crystal	system	functional	remark	polymorph energy of the bulk from which the slab was cut, measured from the monoclinic (P21/c) bulk [meV per cation]
unsupported (101) nanosheet comprising 8 cationic layers of t-HfO₂ (P42/nmc)	indexed to lattice parameters 3.6, 3.6 and 5.2 Å, clean slab with relaxed in-plane lattice vectors, areas of the bulk-truncated slab	PBEsol on r²SCAN+rVV10 geometries	not checked against measurements	134.8
a free-standing (101) film of 2 cation layers cut from tetragonal (P42/nmc) Hf0.5Zr0.5O2	indexed on a 3.6 × 3.6 × 5.2 Å cell, Hf and Zr in alternate planes, with 4 × (O replaced by 2 F) on each face per 45 Å² cell	HSE06 on r²SCAN+rVV10 geometries	not checked against measurements	124.8
a free-standing (001) film of 6 cation layers cut from polar orthorhombic (Pca21) ZrO2	polar axis c, bare, faces named by its polarization as cut	LDA on r²SCAN+rVV10 geometries	not checked against measurements	40.1